Computed values

## amorphous phase of InGaZnO4 (270 K/ps quench), Zn atom (neighbours O at 1.91, 1.93 and 2.09 Å; H at 1.72 Å; nearest metal In at 3.16 Å; 1.72 Å from the defect) at an O vacancy holding one H (charge +1; as H on metal; the missing O was bonded to 2 In and 1 Zn; nearest metals Zn at 1.9 Å, In at 2.1 Å, In at 2.3 Å, Ga at 3.2 Å and Ga at 3.3 Å)
r2SCAN ΔSCF results
remark: not checked against measurements; a learned potential made the glass; without the cell's charged background, about 0.2 eV higher per unit of positive charge
zinc 2p core-level binding energy minus its mean value in the film without defects: -0.11 eV

## amorphous gallium zinc oxide with an atomic Ga:Zn ratio of 1:2, Zn atom (neighbours O at 1.91, 1.99, 1.99 and 2.03 Å; nearest metal Zn at 2.78 Å; 2.46 Å from the defect) at interstitial H (charge +1; as a hydroxyl; nearest metals Zn at 2.5 Å, Zn at 2.5 Å, Zn at 2.5 Å, Zn at 2.9 Å and Ga at 2.9 Å)
HSE06 ΔSCF on r2SCAN geometries results
remark: not checked against measurements; a learned potential made the glass; without the cell's charged background, about 0.2 eV higher per unit of positive charge
zinc 2p core-level binding energy minus its mean value in the film without defects: 0.81 eV

## amorphous indium zinc oxide with an atomic In:Zn ratio of 1:2, Zn atom (neighbours O at 1.85, 1.98 and 2.03 Å; H at 1.69 Å; nearest metal Zn at 2.83 Å; 1.69 Å from the defect) at an O vacancy holding two H (charge +2; as one H on metal and a hydroxyl; the missing O was bonded to 2 In and 2 Zn; nearest metals Zn at 2.0 Å, In at 2.1 Å, In at 2.6 Å, Zn at 3.0 Å and Zn at 3.0 Å)
r2SCAN ΔSCF results
remark: not checked against measurements; a learned potential made the glass; without the cell's charged background, about 0.2 eV higher per unit of positive charge
zinc 2p core-level binding energy minus its mean value in the film without defects: 0.39 eV

## amorphous indium zinc oxide with an atomic In:Zn ratio of 1:1, Zn atom (neighbours O at 1.91, 1.94, 2.03 and 2.03 Å; nearest metal Zn at 2.94 Å; 4.0 Å from the defect) at an O vacancy (charge +2; the missing O was bonded to 4 In; nearest metals In at 2.1 Å, In at 2.3 Å, In at 2.6 Å, In at 2.7 Å and Zn at 3.0 Å)
HSE06 ΔSCF on r2SCAN geometries results
remark: not checked against measurements; a learned potential made the glass; includes a lasting rearrangement of the glass; without the cell's charged background, about 0.2 eV higher per unit of positive charge
zinc 2p core-level binding energy minus its mean value in the film without defects: -0.05 eV

## amorphous 1:1:4 indium-gallium-zinc oxide, Zn atom (neighbours O at 1.89, 1.91 and 1.92 Å; nearest metal Zn at 2.85 Å; 2.32 Å from the defect) at an O vacancy (charge +2; the missing O was bonded to 1 In, 1 Ga and 1 Zn; nearest metals In at 2.2 Å, Zn at 2.3 Å, Ga at 2.8 Å, Zn at 3.1 Å and Zn at 3.4 Å)
LAK ΔSCF on r2SCAN geometries results
remark: not checked against measurements; a learned potential made the glass; without the cell's charged background, about 0.2 eV higher per unit of positive charge
zinc 2p core-level binding energy minus its mean value in the film without defects: 0.86 eV

## amorphous 3:1:1 indium-gallium-zinc oxide, Zn atom (neighbours O at 1.97, 2.00 and 2.00 Å; H at 1.76 Å; nearest metal In at 3.08 Å; 1.76 Å from the defect) at an O vacancy holding two H (charge +2; as one H on metal and a hydroxyl; the missing O was bonded to 1 In and 3 Zn; nearest metals In at 2.0 Å, Zn at 2.1 Å, Zn at 2.3 Å, Zn at 2.8 Å and Zn at 3.1 Å)
LAK ΔSCF on r2SCAN geometries results
remark: not checked against measurements; a learned potential made the glass; without the cell's charged background, about 0.2 eV higher per unit of positive charge
zinc 2p core-level binding energy minus its mean value in the film without defects: 0.57 eV

## wurtzite ZnO in P63mc, N substituting for O, charge -1, atom: Zn with 1 N at 1.91 Å and 3 O at 2.01 to 2.02 Å, 1.9 Å from the defect
PBEsol ΔSCF on r2SCAN geometries results
remark: such values missed their lab check, which had only other elements
binding-energy shift of the Zn 2p photoemission peak from its position in the defect-free material: -0.89 eV

## a-Al2O3/a-InGaZn4O7 stack, Zn atom (bonded to 3 O at 1.86 to 1.93 Å; 3.3 Å from the defect's centre; 1.6 Å into the amorphous InGaZn4O7 from the interface) at an O vacancy with 2 N in place of 2 O beside it (charge 0; 1.3 Å into the amorphous Al2O3 from the interface) in a stack
PBEsol ΔSCF on HSE06 geometries results
remark: atoms' shifts narrowly missed their lab check; one small model of the interface; includes a wider rearrangement of the stack; atoms move off their sites
core-level shift (CLS) of Zn 2p from its mean binding energy inside the pristine (defect-free) amorphous InGaZn4O7: 0.58 eV
initial-state term of the Zn 2p XPS chemical shift, measured from the mean peak position within the amorphous InGaZn4O7 layer of the model without the defect: 0.75 eV
final-state term in ΔEB(Zn 2p), taking the interior mean of the defect-free amorphous InGaZn4O7 as zero: -0.17 eV

## amorphous In-Ga-Zn oxide (In:Ga:Zn = 1:3:2), Zn atom (neighbours O at 2.00, 2.00, 2.04, 2.13 and 2.31 Å; nearest metal Ga at 2.92 Å), defect-free, quenched sample 1
r2SCAN ΔSCF results
remark: not checked against measurements; a learned potential made the glass
zinc 2p core-level binding energy minus its mean value in the film without defects: 0.01 eV

## amorphous 1:4:1 indium-gallium-zinc oxide, Zn atom (with a share of the trapped electrons; neighbours O at 1.99, 2.05, 2.15 and 2.20 Å; nearest metal Ga at 2.40 Å; 3.17 Å from the defect) at an O vacancy holding one H (charge -1; as H on metal; the missing O was bonded to 3 Ga; nearest metals Ga at 1.8 Å, Ga at 2.2 Å, Ga at 2.4 Å, Ga at 2.8 Å and Zn at 3.2 Å)
r2SCAN ΔSCF results
remark: not checked against measurements; a learned potential made the glass; it may ionize in a larger cell; metals trap two of the electrons, and in HSE06 such forms are almost never as stable as charge +1; without the cell's charged background, about 0.2 eV higher per unit of positive charge
zinc 2p core-level binding energy minus its mean value in the film without defects: -0.51 eV

## amorphous 3:1:2 indium-gallium-zinc oxide, Zn atom (neighbours O at 1.93, 1.95 and 2.04 Å; H at 1.63 Å; nearest metal Zn at 2.88 Å; 1.63 Å from the defect) at an O vacancy holding one H (charge -1; as H on metal; the missing O was bonded to 2 In, 1 Ga and 1 Zn; nearest metals Zn at 1.9 Å, Ga at 2.0 Å, In at 2.1 Å, In at 2.4 Å and Ga at 3.4 Å)
LAK ΔSCF on r2SCAN geometries results
remark: not checked against measurements; a learned potential made the glass; it may ionize in a larger cell; metals trap two of the electrons, and in HSE06 such forms are almost never as stable as charge +1; without the cell's charged background, about 0.2 eV higher per unit of positive charge
zinc 2p core-level binding energy minus its mean value in the film without defects: 0.49 eV

## amorphous 4:2:3 indium-gallium-zinc oxide, Zn atom (with a share of the trapped electrons; neighbours O at 1.91, 1.91 and 2.11 Å; nearest metal In at 2.70 Å; 3.77 Å from the defect) at interstitial H (charge -1; as a hydroxyl; nearest metals In at 2.4 Å, In at 2.5 Å, Ga at 2.9 Å, Ga at 2.9 Å and In at 3.1 Å)
LAK ΔSCF on r2SCAN geometries results
remark: not checked against measurements; a learned potential made the glass; it may ionize in a larger cell; metals trap two of the electrons, and in HSE06 such forms are almost never as stable as charge +1; includes a lasting rearrangement of the glass; without the cell's charged background, about 0.2 eV higher per unit of positive charge
zinc 2p core-level binding energy minus its mean value in the film without defects: -0.40 eV

## amorphous 2:1:2 indium-gallium-zinc oxide, Zn atom (neighbours O at 1.95, 2.00, 2.00 and 2.02 Å; nearest metal In at 3.08 Å), defect-free, melt-quenched sample 3
LAK ΔSCF on r2SCAN geometries results
remark: not checked against measurements; a learned potential made the glass
zinc 2p core-level binding energy minus its mean value in the film without defects: 0.20 eV

## a-Al2O3/a-InGa3Zn2O8 stack, Zn atom (bonded to 4 O at 1.87 to 2.26 Å; 2.3 Å from the defect's centre; 0.8 Å into the amorphous InGa3Zn2O8 from the interface) at a Ga vacancy with added 2 H (charge -1; 2.4 Å into the amorphous InGa3Zn2O8 from the interface) in a stack
r2SCAN ΔSCF on HSE06 geometries results
remark: atoms' shifts narrowly missed their lab check; one small model of the interface; includes a wider rearrangement of the stack
Zn 2p chemical shift relative to the same atom in the absence of the defect: -0.48 eV

## amorphous 1:3:6 indium-gallium-zinc oxide, Zn atom (with a share of the trapped electrons; neighbours O at 2.02, 2.05 and 2.12 Å; nearest metal Ga at 2.34 Å; 1.62 Å from the defect) at an O vacancy (charge 0; the missing O was bonded to 1 Ga and 2 Zn; nearest metals Ga at 1.5 Å, Zn at 1.6 Å, Zn at 2.6 Å, Ga at 2.9 Å and Zn at 3.7 Å)
LAK ΔSCF on r2SCAN geometries results
remark: not checked against measurements; a learned potential made the glass; includes a lasting rearrangement of the glass
zinc 2p core-level binding energy minus its mean value in the film without defects: 0.02 eV

## amorphous indium zinc oxide with an atomic In:Zn ratio of 1:3, Zn atom (neighbours O at 1.95, 1.99, 2.03 and 2.11 Å; nearest metal Zn at 2.89 Å; 2.04 Å from the defect) at an O vacancy (charge +2; the missing O was bonded to 1 In and 4 Zn; nearest metals Zn at 2.0 Å, Zn at 2.0 Å, In at 2.3 Å, Zn at 2.8 Å and Zn at 2.9 Å)
r2SCAN ΔSCF results
remark: not checked against measurements; a learned potential made the glass; without the cell's charged background, about 0.2 eV higher per unit of positive charge
zinc 2p core-level binding energy minus its mean value in the film without defects: 0.53 eV